Computed values

compound  space group  case  observed  theory  remark  result
AgKO  No. 139  -  -  DFT-PBE  -  formation energy -0.83 eV per atom
rock-salt PbTe  -  -  smallest direct gap = 0.32 eV (rocksalt, 300 K, direct)  GW (G₀W₀@PBE)  -  calculated smallest direct gap 1.072 eV
Be$_4$CdSSe$_4$  No. 44  -  -  DFT-PBEsol  -  formation energy -0.76 eV per atom
PbFe$_2$BaO$_6$  No. 123  -0.8% (001) biaxial strain  -  DFT-PBE  -  largest spin moment on one atom 2.857 μB; mean in-plane stress, positive in tension -2.018 GPa
Zn$_7$S$_6$Se  No. 44  -  -  DFT-PBEsol  -  volume 19.7 Å³ per atom
Mg$_2$AsI  No. 160  -  -  DFT-PBEsol  -  lowest optical phonon at the zone centre (negative if imaginary) 39.83 cm⁻¹
PbGeZrTiO$_6$  No. 25  -  -  DFT-PBEsol  -  hole mass (harmonic mean over directions) 0.680 m_e
Hg$_4$CdS$_5$  No. 160  -  -  LAK  doubtful: it includes the strain energy of another functional's geometry  formation energy -0.21 eV per atom
ScGaN2  P3m1  -  -  DFT-PBE  -  density 4.479 g/cm³; mean distance to the nearest neighbour 2.007 Å; lattice constant a 3.391 Å; lattice constant c 5.313 Å; mean distance from the Sc site to its 4 nearest neighbours 2.080 Å
PbSi  P63mc  -  -  DFT-PBEsol  doubtful: it includes the strain energy of another functional's geometry  formation energy 0.48 eV per atom
Mo$_2$Nb$_3$CN$_4$  No. 38  -0.75% (001) biaxial strain  -  DFT-PBE  -  density of states within about 0.2 eV of the Fermi level 0.211 states/eV per atom; energy relative to the unstrained cell 3.001 meV/atom; mean in-plane stress, positive in tension -5.848 GPa
Ti$_7$HfN$_8$  No. 10  -  -  revPBE  -  density of states within about 0.4 eV of the Fermi level 0.403 states/eV per atom
MgKCsSe$_2$  No. 115  at 1.5 GPa  -  HSE06@PBE  -  calculated smallest direct gap 2.864 eV
α-PbO2-type GeO2  Pbcn  -  -  PW91  doubtful  hole mass (harmonic mean over directions) 0.752 m_e
TiGe  No. 225  -  -  DFT-PBE  -  volume 17.5 Å³ per atom
PbHfPBr  -  ultrathin sheet  -  DFT-PBEsol  -  mean distance to the nearest neighbour 2.637 Å; height between the outermost atoms 7.359 Å; lattice constant a 3.551 Å; lattice constant b 6.054 Å; mean distance from the Hf site to its 5 nearest neighbours 2.644 Å